Calculated properties

Q: What does PET-OMat-S (machine-learned potential) give for the (11-20) surface of WAlN2 in P3m1 (4.5 Å film)?
A: The surface energy is 1.7 J/m2.

Q: What does HSE06@PBE give for ZnRh2O4 (zinc rhodium oxide) in #227?
A: The computed band gap is 2.6 eV.
As measured, ZnRh2O4 (Fd-3m) has a band gap of 2.1 eV (normal spinel, approximate; ligand-field gap).

Task: estimate the GGA-PBEsol result for the (001) surface of scheelite SrWO4 in I41/a (8.9 Å film).
Answer: surface energy 0.5 J/m2

Q: What does r²SCAN give for LaTh3Zn2 in #42?
A: The volume is 27 Å³/atom.